Computed values

## CdTaNbO$_{6}$ (space group Cm, monoclinic)
MS-PBEl results
ΔH$_{mix}$ relative to CdTa$_{2}$O$_{6}$ (C2/m) and CdNb$_{2}$O$_{6}$ (C2/m): -0.172 meV atom⁻¹